Simulation summary

Formula  Space group  Case  Theory  Remark  Result
C8H6N2O2Te4  P-1  +2% biaxial strain in the (010) plane  PBEsol+D3(BJ)  doubtful: the gap is so narrow that the bands may be crossed or inverted  theoretical band gap 0.07 eV
MoWCo$_{4}$Ni$_{2}$  Cmmm  (010) in-plane biaxial strain of +2.4%, no out-of-plane cell relaxation  hybrid DFT (HSE06)  -  theoretical band gap 0.00 eV
Na$_{2}$Li$_{4}$Ac$_{2}$BiSb$_{3}$  Cm  -  hybrid DFT (HSE06)  -  theoretical direct gap E$_{g}$,dir 0.783 eV
WCu$_{7}$  Fm$\bar{3}$m  using the WCo$_{7}$ cell parameters  HSE12s  -  total magnetic moment per atom 0.46 μ_B/atom
carbon disulfide (CS$_{2}$)  Cmce  P = 1.5 GPa  rVV10  -  atomic volume 22.1 Å³/atom
HfAlN  P4/nmm  -  hybrid DFT (HSE06)  -  atomic volume 13.4 Å³/atom
Mg$_{5}$PbSSe$_{5}$  R3  -  GW (G₀W₀@r2SCAN)  -  theoretical band gap 3.02 eV
BaLa$_{2}$Pt  R$\bar{3}$m  -  PET-OMat-S (machine-learned potential)  without LO-TO splitting  highest-frequency Γ mode without LO–TO splitting 117 1/cm
Dy2Si2O7  C2/m  -  DFT-PBEsol  -  largest single-site spin moment (m$_{max}$) 4.838 μ_B
Ca2LaAgS4  P2/m  -  MACE-MPA-0 (machine-learned potential)  -  ΔH$_{f}$ -1.72 eV/atom
YSc$_{2}$InN  P4/mmm  +3% biaxial strain parallel to (100)  DFT (r2SCAN)  -  cell parameter along the c axis 4.891 Å; crystal density 5.064 g/cc; mean distance to the closest neighbouring atom 2.484 Å; minimum first-shell distance around In 3.213 Å; maximum distance from In to its first-shell neighbors 3.373 Å; out-of-plane strain ε$_{⊥}$ for the (100) orientation -1.601 %
WCrCo  Imma  -  PET-OMat-S (machine-learned potential)  without LO-TO splitting  highest-frequency Γ mode without LO–TO splitting 379 1/cm